Computed values

According to r2SCAN, magnesium sulfide in Cmc21 has an electron effective mass m* of 0.28 m₀.
According to r2SCAN, Zr6In2N in Fm-3m has a mean atomic volume of 20.3 A^3/atom.